Calculated properties

Crystal  Space group  System  Functional  Remark  Result
Ca$_{4}$YO$_{10}$B$_{3}$  Cm, #8  -  DFT (r2SCAN)  signs depend on the cell's orientation  piezoelectric constant d31 2.4 pC/N; piezoelectric constant d32 3.2 pC/N; piezoelectric constant d33 -3.4 pC/N; piezoelectric constant d35 -1.8 pC/N
ordered Mg$_{0.5}$Zn$_{0.5}$O  Pmc2$_{1}$, #26  p-type transport  HSE06 with spin–orbit coupling  -  highest power factor normalised by the relaxation time at 300 K 18 ×10¹⁰ W/(m K² s); highest power factor normalised by the relaxation time at 600 K 38 ×10¹⁰ W/(m K² s); highest power factor normalised by the relaxation time at 900 K 52 ×10¹⁰ W/(m K² s)
alpha′-Ga$_{2}$S$_{3}$  Cc, #9  -  DFT (r2SCAN)  -  largest electro-optic tensor element r$_{ij}$ 5.06 pm/V; maximum electro-optic figure of merit n³r 67.7 pm/V; largest electro-optic n³r normalised to the permittivity along the field 6.80 pm/V
Ag$_{2}$La$_{2}$O$_{2}$TeSe  P4mm, #99  -  DFT (r2SCAN)  -  ε$_{∞}$ 7.10; ε$_{ionic}$ 13.6; RI 2.67; linear birefringence 0.068; reflectivity below the band gap 0.206; electronic polarizability 27.2 Å³ per formula unit